First-principles data

single Mo adatom on Al(111) with 0.25 ML Mg substituted into the top layer; r2SCAN+rVV10 (remark: the adatom is metastable, as it's lower once it enters or rearranges the surface; functionals disagree on its spin; the added element's arrangement is assumed); d(ad–Al), shortest, most stable site 2.51 Å; adatom height at the lowest-energy site, relative to the outermost atom of the clean surface 1.40 Å; absolute Hirshfeld spin moment of the adatom at its most stable site 2.50 μB